First-principles data

crystal	method	remark	result
a-Zr-Al-La-O (cation ratio Zr:Al:La = 51:37:12)	r²SCAN+rVV10	a learned potential made the glass; this method failed its lab check; its conductivities tend to be low	AF thermal conductivity at 100 K 0.444 W/m·K; AF thermal conductivity at 150 K 0.645 W/m·K; AF thermal conductivity at 200 K 0.795 W/m·K; AF thermal conductivity at 250 K 0.902 W/m·K; AF thermal conductivity at 400 K 1.08 W/m·K; AF thermal conductivity at 500 K 1.13 W/m·K
amorphous germanium-antimony-selenium (29 at.% Ge, 18 at.% Sb and 53 at.% Se)	r²SCAN+rVV10	a learned potential made the glass; this method failed its lab check; its conductivities tend to be low	AF thermal conductivity at 600 K 0.165 W/m·K
amorphous Ga/Si-doped In2O3 (6 cation % Ga and 6 cation % Si)	r²SCAN+rVV10	a learned potential made the glass; this method failed its lab check; its conductivities tend to be low	AF thermal conductivity at 100 K 0.438 W/m·K; AF thermal conductivity at 150 K 0.570 W/m·K; AF thermal conductivity at 200 K 0.660 W/m·K; AF thermal conductivity at 250 K 0.721 W/m·K; AF thermal conductivity at 400 K 0.812 W/m·K; AF thermal conductivity at 500 K 0.838 W/m·K
amorphous germanium-antimony-selenium (6 at.% Ge, 34 at.% Sb and 60 at.% Se)	r²SCAN+rVV10	a learned potential made the glass; this method failed its lab check; its conductivities tend to be low	AF thermal conductivity at 600 K 0.166 W/m·K
amorphous Al80Mg14Sr6 oxide	r²SCAN+rVV10	a learned potential made the glass; this method failed its lab check; its conductivities tend to be low	AF thermal conductivity at 100 K 0.539 W/m·K; AF thermal conductivity at 150 K 0.843 W/m·K; AF thermal conductivity at 200 K 1.07 W/m·K; AF thermal conductivity at 250 K 1.24 W/m·K; AF thermal conductivity at 400 K 1.52 W/m·K; AF thermal conductivity at 500 K 1.61 W/m·K
a-Ta-Al-Hf-O (cation ratio Ta:Al:Hf = 48:27:25)	r²SCAN+rVV10	a learned potential made the glass; this method failed its lab check; its conductivities tend to be low	AF thermal conductivity at 100 K 0.348 W/m·K; AF thermal conductivity at 150 K 0.483 W/m·K; AF thermal conductivity at 200 K 0.586 W/m·K; AF thermal conductivity at 250 K 0.665 W/m·K; AF thermal conductivity at 400 K 0.803 W/m·K; AF thermal conductivity at 500 K 0.849 W/m·K
a-Si-Al-B-Ti-O (cation ratio Si:Al:B:Ti = 54:25:14:7)	r²SCAN+rVV10	a learned potential made the glass; this method failed its lab check; its conductivities tend to be low	AF thermal conductivity at 100 K 0.426 W/m·K; AF thermal conductivity at 150 K 0.593 W/m·K; AF thermal conductivity at 200 K 0.710 W/m·K; AF thermal conductivity at 250 K 0.794 W/m·K; AF thermal conductivity at 400 K 0.942 W/m·K; AF thermal conductivity at 500 K 0.995 W/m·K
amorphous germanium-antimony-tellurium (6 at.% Ge, 40 at.% Sb and 54 at.% Te)	r²SCAN+rVV10	a learned potential made the glass; this method failed its lab check; its conductivities tend to be low	AF thermal conductivity at 100 K 0.142 W/m·K; AF thermal conductivity at 150 K 0.148 W/m·K; AF thermal conductivity at 200 K 0.150 W/m·K; AF thermal conductivity at 250 K 0.152 W/m·K; AF thermal conductivity at 400 K 0.153 W/m·K; AF thermal conductivity at 500 K 0.153 W/m·K
a-C:H (44 at.% H, 2.308 g/cc)	r²SCAN+rVV10	a learned potential made the glass; the glass is under strong stress; this method failed its lab check; its conductivities tend to be low	AF thermal conductivity at 600 K 2.06 W/m·K
amorphous germanium-selenium (16 at.% Ge and 84 at.% Se)	r²SCAN+rVV10	a learned potential made the glass; this method failed its lab check; its conductivities tend to be low	AF thermal conductivity at 600 K 0.131 W/m·K
a-Al-Ti-O (cation ratio Al:Ti = 62:38)	r²SCAN+rVV10	a learned potential made the glass; this method failed its lab check; its conductivities tend to be low	AF thermal conductivity at 600 K 1.74 W/m·K
amorphous arsenic-antimony-sulfur (29 at.% As, 35 at.% Sb and 36 at.% S)	r²SCAN+rVV10	a learned potential made the glass; this method failed its lab check; its conductivities tend to be low	AF thermal conductivity at 100 K 0.145 W/m·K; AF thermal conductivity at 150 K 0.157 W/m·K; AF thermal conductivity at 200 K 0.162 W/m·K; AF thermal conductivity at 250 K 0.165 W/m·K; AF thermal conductivity at 400 K 0.169 W/m·K; AF thermal conductivity at 500 K 0.170 W/m·K
a-Al-Sc-Si-O (cation ratio Al:Sc:Si = 58:22:20)	r²SCAN+rVV10	a learned potential made the glass; this method failed its lab check; its conductivities tend to be low	AF thermal conductivity at 600 K 1.47 W/m·K
a-Zr20.6Hf14.9O51.6N12.9	r²SCAN+rVV10	a learned potential made the glass; this method failed its lab check; its conductivities tend to be low	AF thermal conductivity at 600 K 1.06 W/m·K
amorphous germanium-tellurium-sulfur (9 at.% Ge, 71 at.% Te and 20 at.% S)	r²SCAN+rVV10	a learned potential made the glass; the alloy has partly unmixed; this method failed its lab check; its conductivities tend to be low	AF thermal conductivity at 100 K 0.131 W/m·K; AF thermal conductivity at 150 K 0.136 W/m·K; AF thermal conductivity at 200 K 0.139 W/m·K; AF thermal conductivity at 250 K 0.140 W/m·K; AF thermal conductivity at 400 K 0.141 W/m·K; AF thermal conductivity at 500 K 0.141 W/m·K
a-Al-Si-Y-O (cation ratio Al:Si:Y = 56:34:10)	r²SCAN+rVV10	a learned potential made the glass; this method failed its lab check; its conductivities tend to be low	AF thermal conductivity at 600 K 1.27 W/m·K
a-HZO (Hf:Zr = 63:37)	r²SCAN+rVV10	a learned potential made the glass; this method failed its lab check; its conductivities tend to be low	AF thermal conductivity at 600 K 1.07 W/m·K
a-Hf20.6Y14.5Al3.1O50N11.7	r²SCAN+rVV10	a learned potential made the glass; this method failed its lab check; its conductivities tend to be low	AF thermal conductivity at 600 K 0.923 W/m·K
amorphous Zr-doped La2O3 (5 cation % Zr)	r²SCAN+rVV10	a learned potential made the glass; this method failed its lab check; its conductivities tend to be low	AF thermal conductivity at 100 K 0.439 W/m·K; AF thermal conductivity at 150 K 0.566 W/m·K; AF thermal conductivity at 200 K 0.644 W/m·K; AF thermal conductivity at 250 K 0.692 W/m·K; AF thermal conductivity at 400 K 0.758 W/m·K; AF thermal conductivity at 500 K 0.776 W/m·K
a-SiC0.816N0.224 (2.613 g/cc)	r²SCAN+rVV10	a learned potential made the glass; the glass is under strong stress; this method failed its lab check; its conductivities tend to be low	AF thermal conductivity at 600 K 1.51 W/m·K
a-IGTO (Ga:In:Sn = 47:29:24)	r²SCAN+rVV10	a learned potential made the glass; this method failed its lab check; its conductivities tend to be low	AF thermal conductivity at 600 K 0.947 W/m·K
amorphous Ca-doped SiO2 (8 cation % Ca)	r²SCAN+rVV10	a learned potential made the glass; this method failed its lab check; its conductivities tend to be low	AF thermal conductivity at 100 K 0.485 W/m·K; AF thermal conductivity at 150 K 0.677 W/m·K; AF thermal conductivity at 200 K 0.811 W/m·K; AF thermal conductivity at 250 K 0.908 W/m·K; AF thermal conductivity at 400 K 1.08 W/m·K; AF thermal conductivity at 500 K 1.14 W/m·K
a-Al-Mg-Ti-O (cation ratio Al:Mg:Ti = 58:21:21)	r²SCAN+rVV10	a learned potential made the glass; this method failed its lab check; its conductivities tend to be low	AF thermal conductivity at 600 K 1.68 W/m·K
amorphous Zn55In16Sn15Si14 oxide	r²SCAN+rVV10	a learned potential made the glass; this method failed its lab check; its conductivities tend to be low	AF thermal conductivity at 600 K 0.799 W/m·K
a-Ta-Hf-O (cation ratio Ta:Hf = 68:32)	r²SCAN+rVV10	a learned potential made the glass; this method failed its lab check; its conductivities tend to be low	AF thermal conductivity at 600 K 0.783 W/m·K
a-Al-Ta-Hf-O (cation ratio Al:Ta:Hf = 44:39:17)	r²SCAN+rVV10	a learned potential made the glass; this method failed its lab check; its conductivities tend to be low	AF thermal conductivity at 600 K 0.954 W/m·K
amorphous Al73Hf27 oxynitride with 47% N	r²SCAN+rVV10	a learned potential made the glass; this method failed its lab check; its conductivities tend to be low	AF thermal conductivity at 100 K 0.365 W/m·K; AF thermal conductivity at 150 K 0.572 W/m·K; AF thermal conductivity at 200 K 0.739 W/m·K; AF thermal conductivity at 250 K 0.867 W/m·K; AF thermal conductivity at 400 K 1.09 W/m·K; AF thermal conductivity at 500 K 1.16 W/m·K
amorphous germanium-silicon-sulfur (21 at.% Ge, 18 at.% Si and 61 at.% S)	r²SCAN+rVV10	a learned potential made the glass; this method failed its lab check; its conductivities tend to be low	AF thermal conductivity at 100 K 0.173 W/m·K; AF thermal conductivity at 150 K 0.196 W/m·K; AF thermal conductivity at 200 K 0.208 W/m·K; AF thermal conductivity at 250 K 0.215 W/m·K; AF thermal conductivity at 400 K 0.226 W/m·K; AF thermal conductivity at 500 K 0.228 W/m·K
a-Zr-Si-Sr-O (cation ratio Zr:Si:Sr = 60:27:13)	r²SCAN+rVV10	a learned potential made the glass; this method failed its lab check; its conductivities tend to be low	AF thermal conductivity at 100 K 0.423 W/m·K; AF thermal conductivity at 150 K 0.579 W/m·K; AF thermal conductivity at 200 K 0.687 W/m·K; AF thermal conductivity at 250 K 0.763 W/m·K; AF thermal conductivity at 400 K 0.887 W/m·K; AF thermal conductivity at 500 K 0.928 W/m·K
a-Si-Mg-O (cation ratio Si:Mg = 63:37)	r²SCAN+rVV10	a learned potential made the glass; this method failed its lab check; its conductivities tend to be low	AF thermal conductivity at 600 K 1.18 W/m·K
amorphous germanium-arsenic-selenium (38 at.% Ge, 28 at.% As and 34 at.% Se)	r²SCAN+rVV10	a learned potential made the glass; this method failed its lab check; its conductivities tend to be low	AF thermal conductivity at 600 K 0.205 W/m·K
amorphous germanium-arsenic-selenium (32 at.% Ge, 33 at.% As and 35 at.% Se)	r²SCAN+rVV10	a learned potential made the glass; this method failed its lab check; its conductivities tend to be low	AF thermal conductivity at 100 K 0.163 W/m·K; AF thermal conductivity at 150 K 0.175 W/m·K; AF thermal conductivity at 200 K 0.179 W/m·K; AF thermal conductivity at 250 K 0.182 W/m·K; AF thermal conductivity at 400 K 0.185 W/m·K; AF thermal conductivity at 500 K 0.186 W/m·K